Formula  Symmetry  Method  Remark  Log moment slope with log volume  Hydrostatic bulk modulus [GPa]
Al₂C₂MnMo₃  P3m1, trigonal  DFT (r2SCAN)  -  2.26  181
MnIr4Al3  I4/mmm  DFT (r2SCAN)  -  0.39  242
CoSiTm  Pnma, orthorhombic  DFT (r2SCAN)  4f moments left out  4.05  113
Co₃Ga₂Zr  P-3m1, trigonal  DFT (r2SCAN)  -  2.12  155
Ca₂Ge₄MnRh₃  P-4m2, tetragonal  DFT (r2SCAN)  -  0.64  108
Eu₄NiO₁₂Re₂  R3m, rhombohedral  r2SCAN+U  -  0.00  98.9
CrSi₆V₂  C222, orthorhombic  DFT (r2SCAN)  -  2.42  185
MnRhS₄Ti  Cm, monoclinic  DFT (r2SCAN)  -  0.58  77.9
CaLa5Sn3  P63/mcm  DFT (r2SCAN)  -  1.10  46.3
NbRu₅V₄  P4/mmm, tetragonal  DFT (r2SCAN)  -  5.74  251
Al₃Gd  R-3m, rhombohedral  DFT (r2SCAN)  -  0.04  72.1
NiRhPd2  Cm  DFT (r2SCAN)  -  0.92  197
Co₃In₂Mg  P4/mmm, tetragonal  DFT (r2SCAN)  -  1.68  81.9
AlMo₄V₅  P4/mmm, tetragonal  DFT (r2SCAN)  -  7.36  198
Cu₂FeRh₅  I4/mmm, tetragonal  DFT (r2SCAN)  -  0.80  224
CoSn₂Y₆  Imm2, orthorhombic  DFT (r2SCAN)  -  0.80  58.7
Al₅Fe₄Zn  Pmmm, orthorhombic  DFT (r2SCAN)  -  1.35  124
Ag₃F₆Mn  P2₁/c, monoclinic  r2SCAN+U  -  0.02  53.8
Fe₂Nb  Fd-3m, cubic  DFT (r2SCAN)  -  1.15  182
η-CFe₆W₆  -  DFT (r2SCAN)  -  1.28  263
Ba₂O₅V₂  P4/mmm, tetragonal  r2SCAN+U  -  0.45  119
Co₃Lu₂Si₅  C2/c, monoclinic  DFT (r2SCAN)  -  4.70  155
AlC₂Mn₂Ti  P6₃/mmc, hexagonal  DFT (r2SCAN)  -  1.28  179
Sb₂Sc₆Zn  P-62m, hexagonal  DFT (r2SCAN)  -  0.25  71.5
HfCoPt2  P4/mmm  DFT (r2SCAN)  -  1.72  217
LaFe2In  Pmma  DFT (r2SCAN)  -  0.60  66.1
CoRuScTi  P4mm, tetragonal  DFT (r2SCAN)  -  2.61  153
CaGaLa₃Si₃  Pmm2, orthorhombic  DFT (r2SCAN)  -  0.21  61.9
WCo2Rh  Cmcm  DFT (r2SCAN)  -  2.08  262
Al₂CoIr₂MnZr₂  P-4m2, tetragonal  DFT (r2SCAN)  -  0.72  168
Hf₂RhV₂  I4/mmm, tetragonal  DFT (r2SCAN)  -  3.66  139
Fe₂NiTi  P4/mmm, tetragonal  DFT (r2SCAN)  -  0.93  171